Calculated properties

- HfCrFe2 (P4/mmm), -3.6% uniaxial strain along [001]: DFT-PBEsol mean transverse strain 1.295 %
- Mn2Ir2SnSi (Pmn21), +2% biaxial strain in the (001) plane, other dimensions held: DFT-PBE mean distance to the nearest neighbour 2.538 Å, shortest distance from Sn to its first shell of neighbours 2.615 Å, longest distance from Sn to its first shell of neighbours 2.946 Å
- SnS<sub>2</sub>O<sub>6</sub> (Pa-3): MACE-MPA-0 (machine-learned potential) (remark: without LO-TO splitting) highest zone-center phonon frequency 906 cm⁻¹
- Ga<sub>3</sub>Al<sub>3</sub>N<sub>3</sub>As<sub>2</sub>P (P31m), (0001) biaxial strain, ε = -1.2%: DFT-r2SCAN calculated band gap 0.00 eV
- HfSi7C8 (P3m1): MACE-MPA-0 (machine-learned potential) formation energy -0.17 eV per atom
- NbTiIr<sub>4</sub> (F-43m): revPBE density of states within about 0.2 eV of the Fermi level 1.322 states/eV per atom
- Sn4GeS5Se5 (P3m1), -1.5% biaxial strain in the (0001) plane: r2SCAN+rVV10 (remark: doubtful: the gap is so narrow that the bands may be crossed or inverted) calculated smallest direct gap 0.652 eV
- ZrFe<sub>6</sub>Si<sub>6</sub> (Cmmm), uniaxial strain ε = +0.75% along [1-100]: PET-OMat-S (machine-learned potential) energy relative to the unstrained cell 0.399 meV/atom, uniaxial stress, positive in tension 1.388 GPa